compound; symmetry; functional; result
Rb2Hg2SnI4; #139; DFT-HSE06; calculated energy gap including spin-orbit interaction 0.00 eV
BaH2S8; #2; DFT-HSE06; calculated energy gap 3.0 eV
Y2Ag3Ga; Pmm2; DFT-r2SCAN; "free-carrier plasma energy without interband screening 4.15 eV; minimum unscreened plasma energy over polarizations 3.77 eV; lowest plasmon frequency 11.52 eV; plasmonic FOM (−Re ε/Im ε) at 633 nm 0.61; solar absorptance αs (opaque) 37 %; daylight transmission at 10 nm thickness 38 %"
BaMg3Rh2; #191; DFT-r2SCAN; "imaginary part of the dielectric constant due to interband transitions at 0.5 eV 53; imaginary part of the dielectric constant due to interband transitions at 0.75 eV 50; imaginary part of the dielectric constant due to interband transitions at 1 eV 29; imaginary part of the dielectric constant due to interband transitions at 1.25 eV 16; imaginary part of the dielectric constant due to interband transitions at 1.5 eV 12; imaginary part of the dielectric constant due to interband transitions at 2 eV 11"